We ran PBEsol on Fe at the Ir position in Ca4Ir in Pm-3m, No. 221 (1 out of 8) and found that its average DOS within approximately ±0.4 eV of the Fermi level is 0.718 states/eV per atom, its spin polarization around the Fermi energy is -7.56 % and its max. atomic spin moment ms is 2.481 μB.

We ran PBEsol on La at the Sr position in HgSnSr in Cmc21, No. 36 (1 out of 8) and found that its average DOS within approximately ±0.4 eV of the Fermi level is 0.326 states/eV per atom.

We ran WC on Fe2Nb3V3 in Fmmm, No. 69 and found that its average DOS within approximately ±0.4 eV of the Fermi level is 0.872 states/eV per atom.

When CrMn3Ni2 in Amm2 is calculated with BEEF-vdW, the average DOS within approximately ±0.4 eV of the Fermi level is 1.328 states/eV per atom.

We ran r2SCAN+D3(BJ)-ATM+SOC on cubic perovskite BaNbO3 in Pm-3m (remark: doubtful) and found that its average DOS within approximately ±0.4 eV of the Fermi level is 0.289 states/eV per atom.

When Os substituting for Fe (site 1 of 5) in Fe11Si in C2/m (1 in 33) is calculated with PBEsol, the average DOS within approximately ±0.4 eV of the Fermi level is 0.914 states/eV per atom, the spin polarization around the Fermi energy is 20.76 %, the total spin moment per cell is 64.47 μB and the max. atomic spin moment ms is 2.391 μB.

We ran HSE06 on the neutral Mn vacancy in TiNiSi-type GeMnNi (24 atoms per supercell) and found that its average DOS within approximately ±0.4 eV of the Fermi level is 0.369 states/eV per atom, its spin polarization around the Fermi energy is -14.37 %, its total spin moment per cell is 25.84 μB and its max. atomic spin moment ms is 4.078 μB.

When CNNbTa in P3m1, No. 156 is calculated with PBEsol, the average DOS within approximately ±0.4 eV of the Fermi level is 0.374 states/eV per atom.

When CN4Nb3Ti2 in P-6m2, No. 187 is calculated with HSE06, the average DOS within approximately ±0.4 eV of the Fermi level is 0.292 states/eV per atom.

We ran r2SCAN+D3(BJ) on Si at the Ge position (next to 3 Pd) in CuGe2La2Pd in P-6m2, No. 187 (5.56% Si substitution) (remark: doubtful) and found that its average DOS within approximately ±0.4 eV of the Fermi level is 0.555 states/eV per atom.

When Sn at the As position in AsS2Sc4Si in P2/m, No. 10 (1 out of 4) is calculated with LDA (remark: doubtful: the average over energy may be far from the value at the Fermi level itself, and can even change the other way), the average DOS within approximately ±0.4 eV of the Fermi level is 0.304 states/eV per atom.

When LaRhAl4Si2 in P4/mmm is calculated with SOGGA11, the average DOS within approximately ±0.4 eV of the Fermi level is 0.312 states/eV per atom.

When Al at the Ge position (5-fold site) in Ge2Ni2Zr in P4/nmm, No. 129 (1 out of 16) is calculated with PBEsol, the average DOS within approximately ±0.4 eV of the Fermi level is 0.544 states/eV per atom.

We ran PBEsol on Rh at the Co position in Co4Sb12Sn in Im-3, No. 204 (1 out of 8) and found that its average DOS within approximately ±0.4 eV of the Fermi level is 0.354 states/eV per atom.

When Bi at the Sc position in OScZr3 in Pm-3m, No. 221 (1 out of 8) is calculated with HSE03, the average DOS within approximately ±0.4 eV of the Fermi level is 0.757 states/eV per atom.

We ran HSE06 on a neutral Rh-on-Pt antisite in FePtRh2 in P4/mmm, No. 123 (32 atoms per supercell) and found that its average DOS within approximately ±0.4 eV of the Fermi level is 0.469 states/eV per atom, its spin polarization around the Fermi energy is 8.04 %, its total spin moment per cell is 35.49 μB and its max. atomic spin moment ms is 3.706 μB.

We ran PBEsol on a neutral Al vacancy (4-fold site) in BaZnAl3 in I4mm (45-atom cell) and found that its average DOS within approximately ±0.4 eV of the Fermi level is 0.366 states/eV per atom.

When Hf2N2SnTiZn2 in Amm2, No. 38 is calculated with SOGGA11, the average DOS within approximately ±0.4 eV of the Fermi level is 0.575 states/eV per atom.

When Ti at the Hf position in B2HfNi2 in I4/mmm, No. 139 (1 out of 5) is calculated with r2SCAN, the average DOS within approximately ±0.4 eV of the Fermi level is 0.520 states/eV per atom.

We ran WC on C6Hf7N2Ta in Cm, No. 8 and found that its average DOS within approximately ±0.4 eV of the Fermi level is 0.214 states/eV per atom.

We ran LDA on C2PSeTi4 in P-6m2, No. 187 and found that its average DOS within approximately ±0.4 eV of the Fermi level is 0.445 states/eV per atom.

When Ge3Si3C4 in Imm2 is calculated with PBEsol (remark: doubtful: it relaxed to a cell whose proportions differ from the given one's by over 8%), the average DOS within approximately ±0.4 eV of the Fermi level is 0.151 states/eV per atom.

We ran r2SCAN+rVV10 on Au7Zn in Fm-3m, No. 225 and found that its average DOS within approximately ±0.4 eV of the Fermi level is 0.293 states/eV per atom.

When Mg at the Ag position in AgCo3 in P-6m2, No. 187 (1 out of 9) is calculated with r2SCAN+rVV10 (remark: doubtful: the cells may differ in a second way, such as a distortion that only some of them made, so their differences needn't come from the stated change), the average DOS within approximately ±0.4 eV of the Fermi level is 0.759 states/eV per atom, the total spin moment per cell is 50.22 μB and the max. atomic spin moment ms is 2.036 μB.